formula; case; method; remark; quadrupole coupling C_Q of ¹⁷O [MHz]; field-gradient asymmetry η
low-density amorphous InGaZnO4 (5.53 g/cm³); "O atom (bonded to 1 In, 1 Ga and 1 Zn; 1.62 Å from the defect) at interstitial H (charge -1; as a hydroxyl; nearest metals Ga at 2.3 Å, Zn at 2.6 Å, In at 2.8 Å, In at 2.8 Å and Zn at 2.9 Å)"; r²SCAN; "such values missed their lab check; a learned potential made the glass; it may ionize in a larger cell; metals trap two of the electrons, and in HSE06 such forms are almost never as stable as charge +1; includes a lasting rearrangement of the glass"; -2.12; 0.88